Simulation summary

According to GGA-PBEsol, Mg3GeTe4 in I-42m has a mh* (harmonic average over directions) of 0.626 m0, a VRH shear modulus G of 2.80 GPa, a Young's modulus (Voigt–Reuss–Hill average) of 8.17 GPa, a C11 of 41.35 GPa and a C12 of 31.62 GPa. According to mBJ, BiSr₂SbO₆ in R3̄, no. 148 has a mh* (harmonic average over directions) of 1.082 m0. At the GGA-PBEsol level, Cd₂Na₂Cs₂Te₃Se in C2, no. 5 shows a mh* (harmonic average over directions) of 0.390 m0, a VRH shear modulus G of 9.75 GPa, a Young's modulus (Voigt–Reuss–Hill average) of 24.87 GPa, a Hill-averaged Poisson ratio of 0.275 and an isotropic aggregate VP of 2.532 km/s. At the r2SCAN+SOC level, LuCaNaH₆ in P6̄, no. 174 shows a mh* (harmonic average over directions) of 1.597 m0.